## a-InGaZnO4, O atom (bonded to 2 In and 1 Ga; to 2 In, 1 Ga and 1 Zn without the defect; 2.77 Å from the defect) at interstitial H (charge +1; as a hydroxyl; nearest metals Ga at 2.5 Å, In at 2.6 Å, In at 2.7 Å, In at 2.9 Å and Ga at 2.9 Å)
LAK on r²SCAN geometries results
remark: such values missed their lab check; a learned potential made the glass; includes a lasting rearrangement of the glass
quadrupole coupling C_Q of ¹⁷O: 4.04 MHz